Simulation summary

bare TiN(100) surface, tricarbonyl(1,3-cyclohexadiene)ruthenium adsorbed on a full inhibitor layer of 3-hexyne (bound by hexyne → C6H9* + ½ H2; 2.8 per nm²), 1.78 nm² cell, gas at 10 Pa; transition-state theory on rev-vdW-DF2//r2SCAN+rVV10 (remark: not checked against measurements; with estimated vibrations); log10 of the equilibrium fractional coverage by the intact molecule, ignoring reactions (250 °C) -12.0
amorphous HfO2 surface with an OH density of 6.7 nm⁻², reaction MoCp2H2 → MoH(C5H5)2* + H* (MoCp2H2 = bis(cyclopentadienyl)dihydridomolybdenum), 1.19 nm² cell; ωB97M-V//r2SCAN+rVV10 (remark: not checked against measurements; one patch of a glass that a learned potential made); reaction energy (from the separated reactants to the adsorbed products) 0.09 eV